First-principles data

At the DFT-HSE06 level, F_O in low-density a-InGaZnO4 (5.24 g/cm³) (mean over 3 sites with 1 In + 1 Ga + 1 Zn around the replaced O) (remark: a learned potential made the glass; not checked against measurements; some of its traps are shallow in r2SCAN, and may ionise in a larger cell) shows a transition level below conduction band (+1/-1) of -0.17 eV.